Relaxed structures from a DFT study of the reaction O-H* + Si2Cl6 → O-Si(SiCl3)Cl2* + HCl (first ligand exchange; SiCl3 = trichlorosilyl) on Si(100)-(2×1), with one OH and one H on each dimer, and every OH on the same side of the row

They can include metastable forms, forms that only their symmetry keeps from distorting, and reference structures, such as a clean host or a free molecule. Many lattices were held, and may come from another functional. Learned potentials proposed many of the starting structures, and made any amorphous part.

A slab (6 Cl, 24 H, 4 O and 58 Si atoms), relaxed in r2SCAN+rVV10 with the first 32 atoms held:
92
Lattice="10.8715 0 0 0 10.8715 0 0 0 27.5" pbc="T T F"
H 0.806 0.806 6.006
H 6.239 0.804 6
H 1.912 1.912 6.006
H 7.35 1.914 6
H 3.524 3.524 6.006
H 8.957 3.522 6
H 4.63 4.63 6.006
H 10.068 4.632 6
H 0.804 6.239 6
H 6.242 6.242 6.006
H 7.348 7.348 6.006
H 1.914 7.35 6
H 3.522 8.957 6
H 8.959 8.959 6.006
H 4.632 10.068 6
H 10.066 10.066 6.006
Si 0 0 6.928
Si 5.436 0 6.928
Si 2.718 2.718 6.928
Si 8.154 2.718 6.928
Si 0 5.436 6.928
Si 5.436 5.436 6.928
Si 2.718 8.154 6.928
Si 8.154 8.154 6.928
Si 4.077 1.359 8.287
Si 9.513 1.359 8.287
Si 1.359 4.077 8.287
Si 6.795 4.077 8.287
Si 4.077 6.795 8.287
Si 9.513 6.795 8.287
Si 1.359 9.513 8.287
Si 6.795 9.513 8.287
Si 8.133 0.025 9.642
Si 5.458 2.702 9.641
Si 10.847 2.739 9.644
Si 8.176 5.407 9.639
Si 2.695 5.462 9.643
Si 0.029 8.132 9.639
Si 5.411 8.176 9.643
Si 2.732 10.851 9.646
Si 1.349 1.359 10.931
Si 4.087 4.093 10.919
Si 6.793 6.784 10.908
Si 9.521 9.514 10.91
Si 6.797 1.367 11.073
Si 9.508 4.07 11.081
Si 1.364 6.801 11.082
Si 4.067 9.511 11.075
Si 2.742 2.712 12.223
Si 8.178 8.126 12.199
Si 5.446 5.44 12.255
Si 10.867 10.861 12.26
Si 5.437 0.001 12.449
Si 8.146 2.72 12.492
Si 10.868 5.435 12.465
Si 2.723 8.152 12.494
Si 6.866 9.41 13.636
Si 4.027 1.434 13.712
Si 1.456 4.023 13.692
Si 4.155 6.725 13.748
Si 9.443 6.857 13.717
Si 1.283 9.574 13.749
Si 9.529 1.247 13.754
Si 6.723 4.15 13.75
Si 0.539 2.164 14.803
Si 2.263 0.485 14.944
Si 7.65 5.953 14.948
Si 5.949 7.685 14.95
Si 4.924 3.218 14.956
Si 3.223 4.949 14.987
Si 10.361 8.636 14.953
Si 8.593 10.289 14.951
H 2.649 0.172 16.343
H 5.279 2.817 16.347
H 8.049 5.597 16.341
H 10.716 8.242 16.347
O 0.071 2.886 16.396
H 0.014 3.872 16.373
O 7.899 10.532 16.441
O 2.867 5.522 16.481
O 5.552 8.231 16.456
H 6.128 8.929 16.797
H 2.176 5.159 17.055
H 8.5 10.838 17.136
Cl 10.796 0.409 17.594
Si 0.196 2.518 18.125
Cl 7.677 2.956 18.132
Cl 0.194 4.85 18.2
Cl 2.126 2.365 18.767
Si 9.16 2.55 19.486
Cl 8.754 0.753 20.352
Cl 9.177 3.946 20.953

A slab (6 Cl, 24 H, 4 O and 58 Si atoms), relaxed in r2SCAN+rVV10 with the first 32 atoms held:
92
Lattice="10.8715 0 0 0 10.8715 0 0 0 27.5" pbc="T T F"
H 0.806 0.806 6.006
H 6.239 0.804 6
H 1.912 1.912 6.006
H 7.35 1.914 6
H 3.524 3.524 6.006
H 8.957 3.522 6
H 4.63 4.63 6.006
H 10.068 4.632 6
H 0.804 6.239 6
H 6.242 6.242 6.006
H 7.348 7.348 6.006
H 1.914 7.35 6
H 3.522 8.957 6
H 8.959 8.959 6.006
H 4.632 10.068 6
H 10.066 10.066 6.006
Si 0 0 6.928
Si 5.436 0 6.928
Si 2.718 2.718 6.928
Si 8.154 2.718 6.928
Si 0 5.436 6.928
Si 5.436 5.436 6.928
Si 2.718 8.154 6.928
Si 8.154 8.154 6.928
Si 4.077 1.359 8.287
Si 9.513 1.359 8.287
Si 1.359 4.077 8.287
Si 6.795 4.077 8.287
Si 4.077 6.795 8.287
Si 9.513 6.795 8.287
Si 1.359 9.513 8.287
Si 6.795 9.513 8.287
Si 8.135 0.023 9.64
Si 5.456 2.704 9.644
Si 10.85 2.74 9.642
Si 8.18 5.405 9.641
Si 2.693 5.46 9.642
Si 0.029 8.13 9.643
Si 5.413 8.174 9.638
Si 2.731 10.852 9.645
Si 1.35 1.363 10.93
Si 4.073 4.087 10.925
Si 6.791 6.783 10.906
Si 9.521 9.515 10.913
Si 6.807 1.371 11.069
Si 9.524 4.074 11.083
Si 1.359 6.788 11.084
Si 4.068 9.504 11.066
Si 2.723 2.716 12.242
Si 5.437 5.441 12.248
Si 8.181 8.12 12.2
Si 10.864 0.001 12.258
Si 5.441 10.87 12.429
Si 8.17 2.72 12.485
Si 0.011 5.424 12.495
Si 2.724 8.138 12.48
Si 6.867 9.421 13.623
Si 4.034 1.418 13.692
Si 6.74 4.154 13.717
Si 9.439 6.851 13.729
Si 1.291 9.569 13.719
Si 9.567 1.28 13.773
Si 1.459 4.01 13.757
Si 4.147 6.722 13.754
Si 2.272 0.466 14.914
Si 0.561 2.165 14.922
Si 4.977 3.184 14.92
Si 7.621 5.963 14.936
Si 5.94 7.699 14.928
Si 10.353 8.661 14.917
Si 8.598 10.316 14.919
Si 3.291 4.889 14.991
H 2.659 0.124 16.314
H 5.332 2.794 16.316
H 7.941 5.605 16.345
H 10.701 8.327 16.327
O 5.545 8.241 16.443
O 7.924 10.538 16.431
O 0.183 2.595 16.538
O 3.049 5.17 16.596
H 0.024 4.333 16.722
H 6.116 8.95 16.767
H 2.219 5.595 16.855
Cl 10.833 5.621 16.948
H 8.534 10.768 17.143
Si 0.295 1.982 18.04
Cl 0.037 10.816 17.95
Cl 7.805 2.935 18.088
Cl 2.112 2.389 18.837
Si 9.398 2.772 19.349
Cl 9.773 4.543 20.258
Cl 8.978 1.382 20.776

A slab (6 Cl, 24 H, 4 O and 58 Si atoms), relaxed in r2SCAN+rVV10 with the first 32 atoms held:
92
Lattice="10.8715 0 0 0 10.8715 0 0 0 27.5" pbc="T T F"
H 0.806 0.806 6.006
H 6.239 0.804 6
H 1.912 1.912 6.006
H 7.35 1.914 6
H 3.524 3.524 6.006
H 8.957 3.522 6
H 4.63 4.63 6.006
H 10.068 4.632 6
H 0.804 6.239 6
H 6.242 6.242 6.006
H 7.348 7.348 6.006
H 1.914 7.35 6
H 3.522 8.957 6
H 8.959 8.959 6.006
H 4.632 10.068 6
H 10.066 10.066 6.006
Si 0 0 6.928
Si 5.436 0 6.928
Si 2.718 2.718 6.928
Si 8.154 2.718 6.928
Si 0 5.436 6.928
Si 5.436 5.436 6.928
Si 2.718 8.154 6.928
Si 8.154 8.154 6.928
Si 4.077 1.359 8.287
Si 9.513 1.359 8.287
Si 1.359 4.077 8.287
Si 6.795 4.077 8.287
Si 4.077 6.795 8.287
Si 9.513 6.795 8.287
Si 1.359 9.513 8.287
Si 6.795 9.513 8.287
Si 8.134 0.024 9.64
Si 5.456 2.704 9.645
Si 10.85 2.74 9.642
Si 8.18 5.406 9.641
Si 2.693 5.46 9.642
Si 0.028 8.131 9.642
Si 5.413 8.174 9.638
Si 2.731 10.852 9.645
Si 1.35 1.363 10.93
Si 4.073 4.088 10.926
Si 6.792 6.784 10.906
Si 9.521 9.517 10.913
Si 6.806 1.372 11.069
Si 9.522 4.074 11.083
Si 1.358 6.789 11.084
Si 4.068 9.505 11.066
Si 2.723 2.716 12.242
Si 5.437 5.442 12.248
Si 8.181 8.121 12.2
Si 10.865 0.002 12.257
Si 5.441 10.87 12.429
Si 8.169 2.72 12.485
Si 0.009 5.423 12.492
Si 2.724 8.139 12.48
Si 6.867 9.421 13.625
Si 4.034 1.419 13.693
Si 6.74 4.154 13.719
Si 9.44 6.851 13.727
Si 1.292 9.57 13.719
Si 9.568 1.28 13.772
Si 1.456 4.01 13.756
Si 4.147 6.722 13.754
Si 2.271 0.468 14.916
Si 0.558 2.167 14.925
Si 4.975 3.185 14.921
Si 7.623 5.964 14.935
Si 5.94 7.699 14.929
Si 10.356 8.659 14.916
Si 8.601 10.315 14.918
Si 3.287 4.89 14.989
H 2.663 0.124 16.314
H 5.329 2.794 16.317
H 7.95 5.607 16.343
H 10.705 8.327 16.326
O 5.541 8.243 16.442
O 7.938 10.538 16.435
O 0.177 2.601 16.537
O 3.044 5.167 16.595
H 0.011 4.345 16.73
H 6.114 8.95 16.769
H 2.22 5.599 16.86
Cl 10.822 5.621 17.017
H 8.561 10.737 17.146
Cl 0.058 10.82 17.943
Si 0.287 1.99 18.04
Cl 7.81 3.022 18.101
Cl 2.094 2.413 18.852
Si 9.39 2.768 19.36
Cl 9.8 4.488 20.349
Cl 8.935 1.326 20.724

A slab (6 Cl, 24 H, 4 O and 58 Si atoms), relaxed in r2SCAN+rVV10 with the first 32 atoms held:
92
Lattice="10.8715 0 0 0 10.8715 0 0 0 27.5" pbc="T T F"
H 0.806 0.806 6.006
H 6.239 0.804 6
H 1.912 1.912 6.006
H 7.35 1.914 6
H 3.524 3.524 6.006
H 8.957 3.522 6
H 4.63 4.63 6.006
H 10.068 4.632 6
H 0.804 6.239 6
H 6.242 6.242 6.006
H 7.348 7.348 6.006
H 1.914 7.35 6
H 3.522 8.957 6
H 8.959 8.959 6.006
H 4.632 10.068 6
H 10.066 10.066 6.006
Si 0 0 6.928
Si 5.436 0 6.928
Si 2.718 2.718 6.928
Si 8.154 2.718 6.928
Si 0 5.436 6.928
Si 5.436 5.436 6.928
Si 2.718 8.154 6.928
Si 8.154 8.154 6.928
Si 4.077 1.359 8.287
Si 9.513 1.359 8.287
Si 1.359 4.077 8.287
Si 6.795 4.077 8.287
Si 4.077 6.795 8.287
Si 9.513 6.795 8.287
Si 1.359 9.513 8.287
Si 6.795 9.513 8.287
Si 8.133 0.025 9.642
Si 5.458 2.702 9.641
Si 10.847 2.739 9.644
Si 8.176 5.407 9.639
Si 2.695 5.462 9.644
Si 0.029 8.132 9.639
Si 5.411 8.175 9.643
Si 2.732 10.851 9.645
Si 1.349 1.359 10.931
Si 4.086 4.092 10.92
Si 6.793 6.783 10.908
Si 9.52 9.513 10.909
Si 6.796 1.366 11.073
Si 9.508 4.07 11.081
Si 1.363 6.8 11.083
Si 4.067 9.51 11.076
Si 2.741 2.711 12.224
Si 8.179 8.125 12.2
Si 5.446 5.439 12.256
Si 10.867 10.859 12.258
Si 5.436 0 12.45
Si 8.146 2.719 12.49
Si 10.868 5.435 12.466
Si 2.723 8.151 12.494
Si 6.866 9.41 13.636
Si 4.025 1.433 13.714
Si 1.455 4.022 13.693
Si 6.723 4.149 13.75
Si 4.155 6.724 13.749
Si 9.443 6.856 13.719
Si 1.283 9.573 13.748
Si 9.529 1.246 13.751
Si 0.535 2.164 14.803
Si 2.259 0.484 14.945
Si 7.649 5.951 14.949
Si 4.925 3.217 14.956
Si 3.223 4.947 14.988
Si 5.95 7.685 14.95
Si 10.36 8.637 14.954
Si 8.593 10.29 14.95
H 2.644 0.168 16.345
H 5.279 2.816 16.348
H 8.048 5.592 16.342
H 10.716 8.244 16.348
O 0.057 2.887 16.39
H 10.863 3.874 16.363
O 7.901 10.537 16.44
O 2.873 5.513 16.486
O 5.556 8.235 16.456
H 6.133 8.934 16.793
H 2.155 5.175 17.041
H 8.503 10.848 17.133
Cl 10.794 0.423 17.615
Si 0.189 2.536 18.121
Cl 7.668 2.944 18.153
Cl 0.176 4.879 18.164
Cl 2.123 2.405 18.756
Si 9.169 2.586 19.502
Cl 8.79 0.807 20.414
Cl 9.189 4.015 20.936

A slab (6 Cl, 24 H, 4 O and 58 Si atoms), relaxed in r2SCAN+rVV10 with the first 32 atoms held:
92
Lattice="10.8715 0 0 0 10.8715 0 0 0 27.5" pbc="T T F"
H 0.806 0.806 6.006
H 6.239 0.804 6
H 1.912 1.912 6.006
H 7.35 1.914 6
H 3.524 3.524 6.006
H 8.957 3.522 6
H 4.63 4.63 6.006
H 10.068 4.632 6
H 0.804 6.239 6
H 6.242 6.242 6.006
H 7.348 7.348 6.006
H 1.914 7.35 6
H 3.522 8.957 6
H 8.959 8.959 6.006
H 4.632 10.068 6
H 10.066 10.066 6.006
Si 0 0 6.928
Si 5.436 0 6.928
Si 2.718 2.718 6.928
Si 8.154 2.718 6.928
Si 0 5.436 6.928
Si 5.436 5.436 6.928
Si 2.718 8.154 6.928
Si 8.154 8.154 6.928
Si 4.077 1.359 8.287
Si 9.513 1.359 8.287
Si 1.359 4.077 8.287
Si 6.795 4.077 8.287
Si 4.077 6.795 8.287
Si 9.513 6.795 8.287
Si 1.359 9.513 8.287
Si 6.795 9.513 8.287
Si 8.135 0.028 9.643
Si 5.469 2.703 9.64
Si 10.845 2.739 9.643
Si 8.167 5.406 9.643
Si 2.696 5.462 9.642
Si 0.026 8.143 9.642
Si 5.411 8.173 9.643
Si 2.732 10.84 9.641
Si 1.339 1.338 10.916
Si 4.094 4.092 10.911
Si 6.779 6.779 10.921
Si 9.523 9.528 10.923
Si 6.813 1.377 11.079
Si 9.501 4.066 11.08
Si 1.362 6.805 11.074
Si 4.068 9.505 11.076
Si 2.758 2.675 12.172
Si 8.183 8.12 12.193
Si 10.851 0.016 12.293
Si 5.422 5.442 12.284
Si 5.449 0.001 12.433
Si 10.861 5.44 12.445
Si 8.162 2.722 12.523
Si 2.714 8.15 12.496
Si 1.452 3.982 13.589
Si 6.877 9.419 13.614
Si 4.038 1.422 13.69
Si 9.449 6.86 13.72
Si 1.285 9.581 13.745
Si 9.556 1.288 13.84
Si 6.732 4.166 13.762
Si 4.122 6.734 13.796
Si 2.274 0.489 14.924
Si 0.597 2.216 14.877
Si 4.936 3.207 14.937
Si 3.176 4.861 14.907
Si 7.638 5.99 14.947
Si 5.946 7.713 14.935
Si 10.366 8.644 14.951
Si 8.59 10.289 14.96
H 2.679 0.166 16.319
H 5.249 2.828 16.347
H 10.722 8.25 16.346
O 2.402 4.998 16.397
H 8.001 5.703 16.362
O 5.553 8.251 16.45
O 7.827 10.429 16.427
O 0.413 2.923 16.473
H 1.025 3.684 16.633
H 6.135 8.956 16.772
Cl 8.517 2.92 16.859
H 2.888 5.337 17.157
H 8.299 10.781 17.195
Cl 10.855 0.471 17.719
Si 10.215 2.467 18.003
Cl 0.467 3.946 18.987
Cl 7.632 0.442 19.584
Si 8.984 1.96 19.947
Cl 7.908 3.575 20.592
Cl 10.193 1.336 21.472

A slab (6 Cl, 24 H, 4 O and 58 Si atoms), relaxed in r2SCAN+rVV10 with the first 32 atoms held:
92
Lattice="10.8715 0 0 0 10.8715 0 0 0 27.5" pbc="T T F"
H 0.806 0.806 6.006
H 6.239 0.804 6
H 1.912 1.912 6.006
H 7.35 1.914 6
H 3.524 3.524 6.006
H 8.957 3.522 6
H 4.63 4.63 6.006
H 10.068 4.632 6
H 0.804 6.239 6
H 6.242 6.242 6.006
H 7.348 7.348 6.006
H 1.914 7.35 6
H 3.522 8.957 6
H 8.959 8.959 6.006
H 4.632 10.068 6
H 10.066 10.066 6.006
Si 0 0 6.928
Si 5.436 0 6.928
Si 2.718 2.718 6.928
Si 8.154 2.718 6.928
Si 0 5.436 6.928
Si 5.436 5.436 6.928
Si 2.718 8.154 6.928
Si 8.154 8.154 6.928
Si 4.077 1.359 8.287
Si 9.513 1.359 8.287
Si 1.359 4.077 8.287
Si 6.795 4.077 8.287
Si 4.077 6.795 8.287
Si 9.513 6.795 8.287
Si 1.359 9.513 8.287
Si 6.795 9.513 8.287
Si 8.133 0.026 9.644
Si 5.468 2.7 9.641
Si 10.847 2.738 9.643
Si 8.171 5.404 9.641
Si 2.697 5.461 9.642
Si 0.025 8.143 9.644
Si 5.411 8.175 9.641
Si 2.73 10.846 9.643
Si 1.34 1.346 10.924
Si 4.091 4.086 10.913
Si 6.784 6.78 10.913
Si 9.523 9.531 10.927
Si 6.806 1.37 11.082
Si 9.503 4.064 11.08
Si 1.364 6.806 11.073
Si 4.069 9.509 11.073
Si 2.754 2.684 12.192
Si 8.181 8.121 12.195
Si 10.851 0.02 12.295
Si 5.43 5.44 12.267
Si 5.437 0 12.448
Si 0 5.435 12.443
Si 8.163 2.71 12.515
Si 2.72 8.155 12.491
Si 1.448 3.985 13.616
Si 6.871 9.413 13.625
Si 4.017 1.416 13.716
Si 6.728 4.151 13.743
Si 9.452 6.85 13.71
Si 1.293 9.588 13.741
Si 9.567 1.298 13.843
Si 4.138 6.733 13.774
Si 2.226 0.51 14.947
Si 4.924 3.217 14.931
Si 3.18 4.892 14.911
Si 7.653 5.957 14.937
Si 5.958 7.687 14.94
Si 10.373 8.639 14.929
Si 8.603 10.283 14.939
Si 0.559 2.268 14.95
H 2.611 0.156 16.347
H 5.25 2.848 16.341
H 8.033 5.621 16.34
H 10.712 8.264 16.336
O 2.51 5.14 16.429
O 0.292 2.886 16.474
O 5.565 8.207 16.466
O 7.901 10.401 16.451
H 0.878 3.624 16.701
H 6.146 8.91 16.791
H 3.051 5.601 17.08
H 8.496 10.62 17.18
Cl 8.174 2.765 17.477
Cl 10.452 0.439 18.346
Si 9.414 2.108 18.94
Cl 10.683 3.551 19.587
Cl 6.841 10.798 19.953
Si 8.048 1.397 20.683
Cl 6.905 2.935 21.36
Cl 9.165 0.656 22.211

A slab (6 Cl, 24 H, 4 O and 58 Si atoms), relaxed in r2SCAN+rVV10 with the first 32 atoms held:
92
Lattice="10.8715 0 0 0 10.8715 0 0 0 27.5" pbc="T T F"
H 0.806 0.806 6.005
H 6.239 0.804 6
H 1.912 1.912 6.005
H 7.35 1.914 6
H 3.524 3.524 6.005
H 8.957 3.522 6
H 4.63 4.63 6.005
H 10.068 4.632 6
H 0.804 6.239 6
H 6.242 6.242 6.005
H 7.348 7.348 6.005
H 1.914 7.35 6
H 3.522 8.957 6
H 8.959 8.959 6.005
H 4.632 10.068 6
H 10.066 10.066 6.005
Si 0 0 6.928
Si 5.436 0 6.928
Si 2.718 2.718 6.928
Si 8.154 2.718 6.928
Si 0 5.436 6.928
Si 5.436 5.436 6.928
Si 2.718 8.154 6.928
Si 8.154 8.154 6.928
Si 4.077 1.359 8.287
Si 9.513 1.359 8.287
Si 1.359 4.077 8.287
Si 6.795 4.077 8.287
Si 4.077 6.795 8.287
Si 9.513 6.795 8.287
Si 1.359 9.513 8.287
Si 6.795 9.513 8.287
Si 8.134 0.025 9.644
Si 5.468 2.7 9.64
Si 10.846 2.739 9.643
Si 8.169 5.407 9.642
Si 2.696 5.462 9.641
Si 0.024 8.143 9.644
Si 5.411 8.174 9.642
Si 2.732 10.844 9.641
Si 1.343 1.345 10.919
Si 4.092 4.089 10.909
Si 6.785 6.784 10.918
Si 9.523 9.53 10.928
Si 6.808 1.369 11.08
Si 9.502 4.067 11.079
Si 1.363 6.804 11.074
Si 4.07 9.508 11.076
Si 2.755 2.685 12.184
Si 8.18 8.125 12.204
Si 10.857 0.018 12.291
Si 5.429 5.44 12.268
Si 5.443 0 12.449
Si 10.869 5.436 12.446
Si 8.162 2.714 12.511
Si 2.717 8.154 12.491
Si 1.448 3.981 13.611
Si 6.873 9.419 13.642
Si 4.02 1.42 13.705
Si 6.725 4.151 13.745
Si 9.451 6.852 13.717
Si 1.291 9.585 13.745
Si 9.572 1.3 13.829
Si 4.135 6.734 13.773
Si 2.24 0.505 14.94
Si 0.566 2.254 14.941
Si 4.923 3.215 14.931
Si 3.177 4.889 14.907
Si 7.648 5.958 14.936
Si 5.954 7.685 14.941
Si 10.368 8.642 14.94
Si 8.608 10.307 14.947
H 2.649 0.153 16.33
H 5.247 2.843 16.342
H 8.014 5.626 16.342
H 10.717 8.254 16.341
O 2.479 5.128 16.413
O 0.314 2.897 16.471
O 5.549 8.185 16.472
O 7.919 10.508 16.454
H 0.902 3.653 16.641
H 6.122 8.881 16.822
H 8.457 0.078 17.123
H 3.014 5.54 17.1
Cl 8.176 2.772 17.493
Cl 10.859 0.097 18.064
Cl 10.332 5.209 18.394
Cl 2.232 2.445 18.92
Si 9.546 3.393 18.872
Si 0.337 1.762 19.211
Cl 8.535 3.63 20.628
Cl 0.222 1.147 21.153

A slab (6 Cl, 24 H, 4 O and 58 Si atoms), relaxed in r2SCAN+rVV10 with the first 32 atoms held:
92
Lattice="10.8715 0 0 0 10.8715 0 0 0 27.5" pbc="T T F"
H 0.806 0.806 6.005
H 6.239 0.804 6
H 1.912 1.912 6.005
H 7.35 1.914 6
H 3.524 3.524 6.005
H 8.957 3.522 6
H 4.63 4.63 6.005
H 10.068 4.632 6
H 0.804 6.239 6
H 6.242 6.242 6.005
H 7.348 7.348 6.005
H 1.914 7.35 6
H 3.522 8.957 6
H 8.959 8.959 6.005
H 4.632 10.068 6
H 10.066 10.066 6.005
Si 0 0 6.928
Si 5.436 0 6.928
Si 2.718 2.718 6.928
Si 8.154 2.718 6.928
Si 0 5.436 6.928
Si 5.436 5.436 6.928
Si 2.718 8.154 6.928
Si 8.154 8.154 6.928
Si 4.077 1.359 8.287
Si 9.513 1.359 8.287
Si 1.359 4.077 8.287
Si 6.795 4.077 8.287
Si 4.077 6.795 8.287
Si 9.513 6.795 8.287
Si 1.359 9.513 8.287
Si 6.795 9.513 8.287
Si 8.128 0.021 9.641
Si 5.444 2.694 9.644
Si 10.852 2.743 9.643
Si 8.186 5.419 9.64
Si 2.693 5.455 9.646
Si 0.019 8.119 9.639
Si 5.415 8.178 9.641
Si 2.745 10.86 9.641
Si 1.376 1.38 10.922
Si 4.056 4.065 10.932
Si 6.808 6.803 10.912
Si 9.503 9.496 10.908
Si 6.782 1.356 11.071
Si 9.526 4.089 11.079
Si 1.349 6.782 11.083
Si 4.078 9.519 11.072
Si 5.469 5.408 12.197
Si 0.038 10.833 12.181
Si 2.694 2.739 12.304
Si 8.15 8.158 12.263
Si 8.155 2.721 12.438
Si 2.717 8.151 12.449
Si 5.43 0 12.486
Si 0.009 5.426 12.518
Si 9.609 1.269 13.595
Si 4.175 6.717 13.628
Si 4 1.423 13.745
Si 6.743 4.138 13.712
Si 9.438 6.863 13.742
Si 1.3 9.575 13.713
Si 6.851 9.45 13.763
Si 1.416 4.024 13.857
Si 4.956 3.214 14.93
Si 3.31 4.984 14.946
Si 7.634 5.939 14.936
Si 5.905 7.632 14.934
Si 10.37 8.67 14.927
Si 8.694 10.412 14.887
Si 2.204 0.491 14.951
Si 0.439 2.152 14.954
H 2.557 0.098 16.347
H 5.33 2.87 16.337
H 7.969 5.567 16.341
H 10.733 8.349 16.34
O 8.45 0.249 16.387
O 10.624 2.371 16.466
O 3.204 5.678 16.464
O 5.394 8.034 16.461
H 9.858 1.782 16.589
H 4.695 7.453 16.795
H 8.051 10.593 17.087
H 2.988 5.07 17.183
Cl 10.866 5.413 17.411
Cl 2.248 3.064 18.239
Cl 8.03 2.991 18.381
Si 0.569 4.087 18.836
Cl 10.261 0.705 19.341
Si 9.697 2.655 19.494
Cl 1.139 5.167 20.473
Cl 9.243 3.033 21.441

A slab (6 Cl, 24 H, 4 O and 58 Si atoms), relaxed in r2SCAN+rVV10 with the first 32 atoms held:
92
Lattice="10.8715 0 0 0 10.8715 0 0 0 27.5" pbc="T T F"
H 0.806 0.806 6.005
H 6.239 0.804 6
H 1.912 1.912 6.005
H 7.35 1.914 6
H 3.524 3.524 6.005
H 8.957 3.522 6
H 4.63 4.63 6.005
H 10.068 4.632 6
H 0.804 6.239 6
H 6.242 6.242 6.005
H 7.348 7.348 6.005
H 1.914 7.35 6
H 3.522 8.957 6
H 8.959 8.959 6.005
H 4.632 10.068 6
H 10.066 10.066 6.005
Si 0 0 6.928
Si 5.436 0 6.928
Si 2.718 2.718 6.928
Si 8.154 2.718 6.928
Si 0 5.436 6.928
Si 5.436 5.436 6.928
Si 2.718 8.154 6.928
Si 8.154 8.154 6.928
Si 4.077 1.359 8.287
Si 9.513 1.359 8.287
Si 1.359 4.077 8.287
Si 6.795 4.077 8.287
Si 4.077 6.795 8.287
Si 9.513 6.795 8.287
Si 1.359 9.513 8.287
Si 6.795 9.513 8.287
Si 8.134 0.025 9.644
Si 5.469 2.699 9.639
Si 10.846 2.738 9.643
Si 8.17 5.406 9.641
Si 2.696 5.462 9.64
Si 0.024 8.143 9.644
Si 5.411 8.174 9.642
Si 2.732 10.843 9.641
Si 1.341 1.343 10.919
Si 4.092 4.088 10.907
Si 6.784 6.782 10.917
Si 9.522 9.529 10.928
Si 6.808 1.369 11.08
Si 9.502 4.066 11.079
Si 1.361 6.804 11.073
Si 4.069 9.507 11.075
Si 2.755 2.683 12.181
Si 8.179 8.122 12.202
Si 10.856 0.017 12.292
Si 5.428 5.438 12.266
Si 10.869 5.434 12.445
Si 5.443 10.87 12.446
Si 8.162 2.712 12.513
Si 2.716 8.153 12.49
Si 1.447 3.977 13.606
Si 6.872 9.416 13.638
Si 4.02 1.418 13.7
Si 6.725 4.151 13.745
Si 9.45 6.85 13.716
Si 1.29 9.583 13.744
Si 9.57 1.297 13.832
Si 4.133 6.732 13.769
Si 2.243 0.502 14.936
Si 0.569 2.251 14.939
Si 4.921 3.213 14.928
Si 3.175 4.887 14.901
Si 7.644 5.96 14.935
Si 5.949 7.684 14.937
Si 10.367 8.639 14.939
Si 8.604 10.301 14.947
H 2.658 0.151 16.325
H 5.24 2.84 16.339
H 8.008 5.632 16.343
H 10.719 8.248 16.338
O 2.476 5.121 16.408
O 0.327 2.899 16.469
O 5.537 8.183 16.466
O 7.906 10.494 16.45
H 0.919 3.654 16.636
H 6.113 8.874 16.822
H 8.441 0.058 17.124
H 3.005 5.542 17.094
Cl 8.182 2.765 17.411
Cl 10.838 0.091 18.003
Cl 10.315 5.201 18.367
Si 9.527 3.378 18.817
Cl 2.213 2.413 18.927
Si 0.308 1.742 19.174
Cl 8.479 3.598 20.555
Cl 0.153 1.1 21.104

A slab (6 Cl, 24 H, 4 O and 58 Si atoms), relaxed in r2SCAN+rVV10 with the first 32 atoms held:
92
Lattice="10.8715 0 0 0 10.8715 0 0 0 27.5" pbc="T T F"
H 0.806 0.806 6.006
H 6.239 0.804 6
H 1.912 1.912 6.006
H 7.35 1.914 6
H 3.524 3.524 6.006
H 8.957 3.522 6
H 4.63 4.63 6.006
H 10.068 4.632 6
H 0.804 6.239 6
H 6.242 6.242 6.006
H 7.348 7.348 6.006
H 1.914 7.35 6
H 3.522 8.957 6
H 8.959 8.959 6.006
H 4.632 10.068 6
H 10.066 10.066 6.006
Si 0 0 6.928
Si 5.436 0 6.928
Si 2.718 2.718 6.928
Si 8.154 2.718 6.928
Si 0 5.436 6.928
Si 5.436 5.436 6.928
Si 2.718 8.154 6.928
Si 8.154 8.154 6.928
Si 4.077 1.359 8.287
Si 9.513 1.359 8.287
Si 1.359 4.077 8.287
Si 6.795 4.077 8.287
Si 4.077 6.795 8.287
Si 9.513 6.795 8.287
Si 1.359 9.513 8.287
Si 6.795 9.513 8.287
Si 8.134 0.025 9.644
Si 5.469 2.7 9.639
Si 10.846 2.739 9.643
Si 8.17 5.407 9.641
Si 2.696 5.462 9.641
Si 0.024 8.143 9.644
Si 5.412 8.175 9.642
Si 2.732 10.844 9.641
Si 1.343 1.345 10.919
Si 4.093 4.088 10.907
Si 6.785 6.783 10.917
Si 9.522 9.529 10.928
Si 6.809 1.37 11.08
Si 9.502 4.067 11.078
Si 1.362 6.804 11.073
Si 4.07 9.509 11.074
Si 2.755 2.686 12.182
Si 8.178 8.125 12.203
Si 10.857 0.017 12.289
Si 5.43 5.437 12.265
Si 5.443 0 12.446
Si 10.869 5.436 12.445
Si 8.163 2.713 12.512
Si 2.717 8.154 12.488
Si 1.448 3.98 13.609
Si 6.871 9.418 13.641
Si 4.021 1.42 13.701
Si 6.726 4.151 13.746
Si 9.449 6.852 13.715
Si 1.291 9.584 13.743
Si 9.572 1.298 13.827
Si 4.133 6.73 13.766
Si 2.243 0.504 14.934
Si 0.568 2.252 14.937
Si 4.923 3.214 14.931
Si 3.177 4.888 14.905
Si 7.646 5.96 14.937
Si 5.947 7.683 14.937
Si 10.367 8.641 14.937
Si 8.605 10.306 14.945
H 2.658 0.151 16.323
H 5.246 2.839 16.341
H 8.015 5.63 16.343
H 10.719 8.248 16.336
O 2.478 5.128 16.41
O 7.909 10.51 16.447
O 0.318 2.896 16.466
O 5.522 8.179 16.464
H 0.904 3.654 16.636
H 6.088 8.876 16.824
H 8.445 0.08 17.117
H 3.006 5.557 17.092
Cl 8.183 2.773 17.479
Cl 10.846 0.074 17.984
Cl 10.351 5.179 18.42
Cl 2.246 2.379 18.886
Si 9.562 3.356 18.865
Si 0.345 1.709 19.167
Cl 8.56 3.555 20.631
Cl 0.227 1.042 21.091
